| Compound | Case | Theory | Remark | Result |
|---|---|---|---|---|
| gaseous FeI2(CO) | name: carbonyldiiodoiron | ωB97X-D3(BJ) | - | vibrational zero-point energy 0.230 eV; minimum harmonic frequency ω_min 34 1/cm; highest harmonic frequency ω_max 2280 1/cm |
| gaseous Al(NH2)2⁻ | singlet, anion of: diamidoaluminium | ωB97X-D3(BJ) | - | vibrational zero-point energy 1.314 eV; minimum harmonic frequency ω_min 82 1/cm; highest harmonic frequency ω_max 3657 1/cm |
| gaseous Co(EtCp)⁻ | quartet, anion of: (ethylcyclopentadienyl)cobalt | ωB97X-D3(BJ) | - | vibrational zero-point energy 3.769 eV |
| gaseous SnMe(SiH3)⁻ | doublet, anion of: methyl(silyl)tin | ωB97X-D3(BJ) | - | vibrational zero-point energy 1.588 eV |
| gaseous Hf(OMe)4(CO)⁻ | doublet, anion of: carbonyltetramethoxohafnium | ωB97X-D3(BJ) | - | vibrational zero-point energy 4.649 eV |
| gaseous nPrSH⁻ | doublet, in loosely held pieces, anion of: 1-propanethiol | ωB97X-D3(BJ) | the ion is at best metastable | vibrational zero-point energy 2.604 eV |
| gaseous Al(acac)⁺ | doublet, cation of: (acetylacetonato)aluminium | ωB97X-D3(BJ) | - | vibrational zero-point energy 3.120 eV |
| gaseous Mo(NtBu)Me | name: (tert-butylimido)(methyl)molybdenum | ωB97X-D3(BJ) | - | vibrational zero-point energy 4.377 eV |
| gaseous HfCl3Br⁻ | doublet, anion of: bromotrichlorohafnium | ωB97X-D3(BJ) | - | vibrational zero-point energy 0.099 eV; minimum harmonic frequency ω_min 54 1/cm; highest harmonic frequency ω_max 328 1/cm |
| gaseous InCl2(OH2)⁺ | singlet, cation of: aquadichloroindium | ωB97X-D3(BJ) | - | vibrational zero-point energy 0.740 eV; minimum harmonic frequency ω_min 93 1/cm; highest harmonic frequency ω_max 3860 1/cm |
| gaseous MoCl3(NCMe)⁻ | quintet, anion of: (acetonitrile)trichloromolybdenum | ωB97X-D3(BJ) | - | vibrational zero-point energy 1.368 eV |
| gaseous CH2CN⁻ | singlet, anion of: cyanomethyl radical | ωB97X-D3(BJ) | - | vibrational zero-point energy 0.833 eV; minimum harmonic frequency ω_min 305 1/cm; highest harmonic frequency ω_max 3215 1/cm |